Simulation summary

r2SCAN meta-GGA run on In4Ga2P3As3 [#8] finished: mean interatomic distance between gallium and its 4 nearest neighbouring atoms = 2.466 Å
DFT (PBE) run on ordered In0.5GaAl0.5O3 [#8] finished: mean interatomic distance between gallium and its 4 nearest neighbouring atoms = 1.943 Å
r2SCAN meta-GGA run on ordered CdAl1.5Ga0.5Se4 [#5] finished: mean interatomic distance between gallium and its 4 nearest neighbouring atoms = 2.422 Å, mean interatomic distance between aluminum and its 4 nearest neighbouring atoms = 2.399 Å
r2SCAN meta-GGA run on ordered In0.4Ga0.6As0.8Sb0.2 [#8] finished: mean interatomic distance between gallium and its 4 nearest neighbouring atoms = 2.518 Å